DFT results

* MgIn2Se2S2 (R-3m): r2SCAN+rVV10 shallow-donor binding energy in the hydrogenic effective-mass approximation 25.4 meV, hydrogenic donor radius 28.5 Å, static dielectric constant for point-charge screening 10.0